DFT results

* tetragonal Zr$_{2}$InN$_{2}$ [I4/mmm, tetragonal], 2 GPa: DFT (r2SCAN) average DOS within approximately ±0.2 eV of the Fermi level 0.449 states/eV per atom
* c-ZrO$_{2}$: PBE0@PBE computed bandgap 6.12 eV; vs observed: band gap = 5.8 eV (cubic fluorite, indirect)
* orthorhombic BaSrZr$_{2}$O$_{6}$ [Amm2, orthorhombic], uniaxially strained by +1% along [001]: HSE06@PBE computed bandgap 5.13 eV
* trigonal MgSnN$_{2}$ [P3m1, trigonal], constrained to the MgGeN$_{2}$ lattice: DFT (PBEsol) frequency of the lowest Γ-point optical mode (negative values denote imaginary frequencies) 83.32 1/cm